Task: estimate the BEEF-vdW result for the (11-20) face of ordered Cd0.75Zn0.25S [R3m, no. 160] (6.0 Å film).
Answer: IP 6.18 eV

Task: estimate the HISS+SOC result for the (010) surface of BiIn3S6 [P21/m] (3.9 Å film).
Answer: IP 7.16 eV

Q: What does AM05 give for the (11-20) face of Mg1 S1 Se2 Zn2 [P3m1, no. 156] (4.0 Å film)?
A: The IP is 5.84 eV.

Task: estimate the vdW-DF result for a (001)-oriented film of Hf1 In2 O5 (about 11 Å thick (on the ordered crystal's own axes), with Sc for the outermost In).
Answer: IP 5.39 eV

Task: estimate the HSE06+D3 result for a 2D form of Sb1 Se2 [C2/m, no. 12] (2 layers).
Answer: IP 5.46 eV

Task: estimate the HSE12s result for the (010) surface of BeCdSe2 [Pna21] (11.9 Å film).
Answer: IP 6.54 eV

Q: What does HSE12 give for the (10-10) surface of Cs2KI3 [P-3m1] (13.6 Å film)?
A: The IP is 6.17 eV.

Task: estimate the rev-vdW-DF2 result for a sheet of Mo4Se7S [R3m] (1 layer) (remark: doubtful).
Answer: IP 5.61 eV

Task: estimate the optB86b-vdW result for a 2D form of Hf1 Pt1 Se6 Zr1 [Cm, no. 8] (1 layer).
Answer: IP 5.51 eV

Q: What does HISS give for the (001) face of Au1 P1 Sr1 [P2_13, no. 198] (6.5 Å film)?
A: The IP is 3.92 eV.

Q: What does DFT-PBEsol give for the (100) face of ordered In0.8Al0.2P0.2Sb0.8 [Imm2, no. 44] (4.4 Å film)?
A: The IP is 5.02 eV.

Q: What does DFT-PBEsol give for the (010) face of Ca1 O3 Zr1 [Cmcm, no. 63] (15.5 Å film)?
A: The IP is 3.10 eV.

Q: What does r2SCAN+SOC give for the (110) surface of Rb2PdF3Cl [Amm2] (5.3 Å film)?
A: The IP is 4.96 eV.

Task: estimate the DFT (r2SCAN) result for the (001) surface of GeO2 [C2/m] (6.0 Å film).
Answer: IP 8.75 eV

Task: estimate the HSE12 result for the (100) surface of La2GeS5 [Pbam] (3.9 Å film).
Answer: IP 6.67 eV

Q: What does DFT (r2SCAN) give for the (001) face of Cl2 N2 O4 Pd1 Rb2 [Cmce, no. 64] (11.6 Å film)?
A: The IP is 6.20 eV.